PtNi2CuRu4 [P4mm, #99] by PBEsol => elastic constant C33 333.2 GPa, elastic constant C44 186.2 GPa, Poisson's ratio (Hill) 0.308, polycrystalline longitudinal sound velocity 5.889 km/s, polycrystalline transverse sound velocity 3.101 km/s, Θ_D (elastic) 443.2 K
Sc2PAs [P63/mmc, #194] by PBEsol => elastic constant C33 184.8 GPa, elastic constant C44 81.20 GPa, Poisson's ratio (Hill) 0.241, polycrystalline longitudinal sound velocity 6.517 km/s, polycrystalline transverse sound velocity 3.807 km/s, Θ_D (elastic) 469.3 K
W5Se6Te4 [P-3m1, #164], on the lattice of Pt5Se6Te4 by rVV10 => elastic constant C33 111.9 GPa, elastic constant C44 52.62 GPa, Poisson's ratio (Hill) 0.329
Pt2Tl3 [P-3m1, #164] by PBEsol => elastic constant C33 175.8 GPa, elastic constant C44 29.48 GPa, Poisson's ratio (Hill) 0.396, polycrystalline longitudinal sound velocity 2.888 km/s, polycrystalline transverse sound velocity 1.200 km/s, Θ_D (elastic) 144.9 K
Ba2AlBi5 [I4mm, #107] by PBEsol => elastic constant C33 42.40 GPa, elastic constant C44 21.87 GPa, Poisson's ratio (Hill) 0.307, polycrystalline longitudinal sound velocity 2.601 km/s, polycrystalline transverse sound velocity 1.373 km/s, Θ_D (elastic) 143.8 K
Hf2TaZrS8 [P3m1, #156] by r2SCAN+rVV10 => elastic constant C33 39.71 GPa, elastic constant C44 11.44 GPa, Poisson's ratio (Hill) 0.219
Co2NiSi2 [R3m, #160] by r²SCAN => elastic constant C33 323.5 GPa, elastic constant C44 82.35 GPa, Poisson's ratio (Hill) 0.328, polycrystalline longitudinal sound velocity 6.817 km/s, polycrystalline transverse sound velocity 3.451 km/s, Θ_D (elastic) 525.2 K
Sr4As2O [I4mm, #107] by r²SCAN => elastic constant C33 97.19 GPa, elastic constant C44 31.68 GPa, Poisson's ratio (Hill) 0.218, polycrystalline longitudinal sound velocity 4.720 km/s, polycrystalline transverse sound velocity 2.836 km/s, Θ_D (elastic) 309.1 K
LaScO [P4/nmm, #129], on the lattice of LaAlO by PBEsol => elastic constant C33 119.2 GPa, elastic constant C44 12.88 GPa, Poisson's ratio (Hill) 0.377, polycrystalline longitudinal sound velocity 4.482 km/s, polycrystalline transverse sound velocity 1.993 km/s, Θ_D (elastic) 239.5 K
Al2PAs [R-3m], on the lattice of Ga2PAs by r²SCAN => elastic constant C33 183.9 GPa, elastic constant C44 37.15 GPa, Poisson's ratio (Hill) 0.278, polycrystalline longitudinal sound velocity 6.882 km/s, polycrystalline transverse sound velocity 3.814 km/s, Θ_D (elastic) 453.6 K
Ba4Pd4Li3CuZn4 [R3m, #160] by r²SCAN => elastic constant C33 58.67 GPa, elastic constant C44 9.69 GPa, Poisson's ratio (Hill) 0.340, polycrystalline longitudinal sound velocity 3.294 km/s, polycrystalline transverse sound velocity 1.620 km/s, Θ_D (elastic) 187.7 K
LaYBi2 [P4/mmm, #123] by r²SCAN => elastic constant C33 129.5 GPa, elastic constant C44 21.76 GPa, Poisson's ratio (Hill) 0.250, polycrystalline longitudinal sound velocity 3.526 km/s, polycrystalline transverse sound velocity 2.035 km/s, Θ_D (elastic) 206.9 K
Zr3Se2Te4 [P-3m1, #164] by optB88-vdW => elastic constant C33 36.42 GPa, elastic constant C44 11.25 GPa, Poisson's ratio (Hill) 0.232
KCuH3 [P63/mmc, #194] by r²SCAN => elastic constant C33 166.3 GPa, elastic constant C44 10.85 GPa, Poisson's ratio (Hill) 0.239, polycrystalline longitudinal sound velocity 4.533 km/s, polycrystalline transverse sound velocity 2.655 km/s, Θ_D (elastic) 374.5 K
Ti2MnRh2AuGa2 [P-4m2, #115] by r²SCAN => elastic constant C33 227.2 GPa, elastic constant C44 102.0 GPa, Poisson's ratio (Hill) 0.350, polycrystalline longitudinal sound velocity 5.291 km/s, polycrystalline transverse sound velocity 2.540 km/s, Θ_D (elastic) 351.3 K
Ti5Ru3 [P4/mmm, #123] by HISS => elastic constant C33 367.9 GPa, elastic constant C44 103.3 GPa, Poisson's ratio (Hill) 0.262, polycrystalline longitudinal sound velocity 6.918 km/s, polycrystalline transverse sound velocity 3.928 km/s, Θ_D (elastic) 530.4 K
CoPtGeSi3 [R3m, #160] by HSE06 => elastic constant C33 209.5 GPa, elastic constant C44 48.45 GPa, Poisson's ratio (Hill) 0.374, polycrystalline longitudinal sound velocity 5.431 km/s, polycrystalline transverse sound velocity 2.436 km/s, Θ_D (elastic) 335.3 K
MnIn2 [P4/mmm, #123] by r²SCAN (remark: doubtful) => elastic constant C33 100.3 GPa, Poisson's ratio (Hill) 0.233
Sr3Sc2O5Te [P4/mmm, #123] by HSE06 => elastic constant C33 111.4 GPa, elastic constant C44 41.29 GPa, Poisson's ratio (Hill) 0.266, polycrystalline longitudinal sound velocity 5.608 km/s, polycrystalline transverse sound velocity 3.164 km/s, Θ_D (elastic) 404.7 K
BeCd4Te5 [I-4, #82] by r²SCAN => elastic constant C33 59.73 GPa, elastic constant C44 24.22 GPa, Poisson's ratio (Hill) 0.321, polycrystalline longitudinal sound velocity 3.458 km/s, polycrystalline transverse sound velocity 1.776 km/s, Θ_D (elastic) 186.1 K
Zr6O2N [P-31m, #162], on the lattice of Zr6C2N by r²SCAN => elastic constant C33 257.9 GPa, elastic constant C44 81.34 GPa, Poisson's ratio (Hill) 0.227, polycrystalline longitudinal sound velocity 6.332 km/s, polycrystalline transverse sound velocity 3.764 km/s, Θ_D (elastic) 482.1 K
strontium stannate [R-3, #148] by PBEsol => elastic constant C33 154.9 GPa, elastic constant C44 46.80 GPa, Poisson's ratio (Hill) 0.325, polycrystalline longitudinal sound velocity 5.614 km/s, polycrystalline transverse sound velocity 2.861 km/s, Θ_D (elastic) 389.6 K
Sc4As2PSe [P4/mmm, #123] by HSE06 => elastic constant C33 216.4 GPa, elastic constant C44 54.10 GPa, Poisson's ratio (Hill) 0.221, polycrystalline longitudinal sound velocity 6.348 km/s, polycrystalline transverse sound velocity 3.798 km/s, Θ_D (elastic) 462.2 K
RbCaSbCl6 [P312, #149] by r²SCAN => elastic constant C33 12.11 GPa, elastic constant C44 6.97 GPa, Poisson's ratio (Hill) 0.337, polycrystalline longitudinal sound velocity 2.901 km/s, polycrystalline transverse sound velocity 1.439 km/s, Θ_D (elastic) 148.6 K